Computed values

compound, space group, theory, result
C6H5IN2O2, P-1, r2SCAN+rVV10, mean C Bader volume 10.0 Å^3; mean H Bader volume 5.0 Å^3; mean O Bader volume 16.0 Å^3; mean N Bader volume 11.2 Å^3; mean I Bader volume 41.5 Å^3
Cu2PtSn, Pmmn, r2SCAN, mean Cu Bader volume 11.8 Å^3; mean Pt Bader volume 19.8 Å^3; mean Sn Bader volume 15.9 Å^3
triclinic YSc3Hf, P-1, r2SCAN, mean Y Bader volume 22.5 Å^3; mean Sc Bader volume 18.8 Å^3; mean Hf Bader volume 48.4 Å^3
Ni7B3, P63mc, r2SCAN, mean Ni Bader volume 9.8 Å^3; mean B Bader volume 6.9 Å^3
hcp Ir, P6_3/mmc, r2SCAN, mean Ir Bader volume 14.3 Å^3
Pu2MnSi2, C2/m, r2SCAN, mean Pu Bader volume 22.3 Å^3; mean Mn Bader volume 14.6 Å^3; mean Si Bader volume 21.2 Å^3
tetragonal CaNiAgGe2, I-4m2, r2SCAN, mean Ca Bader volume 13.9 Å^3; mean Ni Bader volume 16.0 Å^3; mean Ag Bader volume 19.8 Å^3; mean Ge Bader volume 21.0 Å^3
SrLaRu2O6, Pmn21, r2SCAN, mean Sr Bader volume 15.1 Å^3; mean La Bader volume 17.4 Å^3; mean Ru Bader volume 11.0 Å^3; mean O Bader volume 11.4 Å^3